Simulation summary

Within r2SCAN, the Pb impurity in Cu at T = 500 K is found to have a grain boundary segregation free energy of -0.897 eV, a segregation energy at the most favorable site of -1.33 eV and a volume increase per atom of solute in solid solution of 14.3 Å3.